Calculated properties

We ran PET-MAD-S 1.6 (machine-learned potential) on RbF5 [I41/amd] (remark: doubtful: it relaxed to a cell whose proportions differ from the given one's by over 8%) and found that its softest optical mode frequency at q = 0 (negative if unstable) is -310.9 1/cm.
We ran SevenNet-0 (machine-learned potential) on Cu2HPSe4 [P1] and found that its softest optical mode frequency at q = 0 (negative if unstable) is 40.80 1/cm.
When MgCs2Ge [Cmcm] is calculated with SOGGA, the softest optical mode frequency at q = 0 (negative if unstable) is 35.76 1/cm.
When WNb5C3N3 [P3m1] is calculated with PET-OMAD-S (machine-learned potential), the softest optical mode frequency at q = 0 (negative if unstable) is 73.68 1/cm.